Calculated properties

With r²SCAN on HSE06 geometries, we obtain for Be(B) in h-boron nitride (space group #194) (at the measured lattice, charge 0, spin 1/2, about C2v symmetry, nucleus: N with 3 B at 1.44 to 1.45 Å, 4.24 Å from the atom with the most spin) (remark: in a test radical the isotropic part was over 25% off the all-electron value) an isotropic ¹⁴N hyperfine coupling a of 3.33 MHz and an axial ¹⁴N hyperfine coupling b (A∥ = a + 2b) of 2.77 MHz.
With r²SCAN on HSE06 geometries, we obtain for the Zr(Al)-V(Al) complex in wurtzite aluminum nitride (space group #186) (charge +1, spin 3/2, about Cs symmetry, nucleus: N with 3 Al at 1.89 to 1.94 Å and 1 Zr at 2.93 Å, 3.55 Å from the atom with the most spin) (remark: the ground state is unsure; in a test radical the isotropic part was over 25% off the all-electron value) an isotropic ¹⁴N hyperfine coupling a of 16.7 MHz and an axial ¹⁴N hyperfine coupling b (A∥ = a + 2b) of 11.8 MHz.
With r²SCAN on HSE06 geometries, we obtain for Al on Si's site next to P on Si's site in Si2N2O (space group Cmc21) (charge -1, spin 1/2, about C1 symmetry, nucleus: N with 1 P at 1.71 Å and 2 Si at 1.73 to 1.74 Å, 1.71 Å from the atom with the most spin) (remark: this charge is never the stable one; in a test radical the isotropic part was over 25% off the all-electron value) an isotropic ¹⁴N hyperfine coupling a of 16.4 MHz and an axial ¹⁴N hyperfine coupling b (A∥ = a + 2b) of 1.36 MHz.
Calculations on the Li(Ga)-Si(Ga) complex in wurtzite gallium nitride (space group #186) (charge 0, spin 1/2, about Cs symmetry, nucleus: N with 3 Ga at 1.94 Å, with the most spin) with PBEsol on HSE06 geometries yield an isotropic ¹⁴N hyperfine coupling a of 16.9 MHz, an axial ¹⁴N hyperfine coupling b (A∥ = a + 2b) of 24.7 MHz, a quadrupole coupling eQVzz/h of ¹⁴N of 2.13 MHz and a net spin on the atom (in its Voronoi cell) of 0.538 electrons.
With PBEsol on HSE06 geometries, we obtain for the B(Si)-Mg(Si) complex in beta-silicon nitride (space group #176) (charge -2, spin 1/2, about Cs symmetry, nucleus: N with 3 Si at 1.72 to 1.76 Å, 2.87 Å from the atom with the most spin, mean of 2 alike) an isotropic ¹⁴N hyperfine coupling a of 2.61 MHz, an axial ¹⁴N hyperfine coupling b (A∥ = a + 2b) of 3.61 MHz, a quadrupole coupling eQVzz/h of ¹⁴N of -1.58 MHz and a net spin on the atom (in its Voronoi cell) of 0.066 electrons.
Calculations on N on O's site next to interstitial F in monoclinic ZrO2 (space group P21/c) (charge -1, spin 1/2, on the O site with 3 Zr at a mean 2.09 Å, about C1 symmetry, nucleus: N with 3 Zr at 2.12 to 2.18 Å and 1 F at 2.16 Å, part of the defect and with the most spin) with r²SCAN on HSE06 geometries (remark: this charge is never the stable one; in a test radical the isotropic part was over 25% off the all-electron value) yield an isotropic ¹⁴N hyperfine coupling a of 49.1 MHz and an axial ¹⁴N hyperfine coupling b (A∥ = a + 2b) of 37.4 MHz.